DFT (r2SCAN) predicts that Mn4Ti3Sc (space group #229) has a net magnetic moment μ of 0.94 μ_B/atom.
r²SCAN+U gives potassium ferrite (space group #15) a net magnetic moment μ of 0.00 μ_B/atom.